## In8GeTe14 (P2221)
r2SCAN+rVV10 results
atomic volume: 35.6 A^3/atom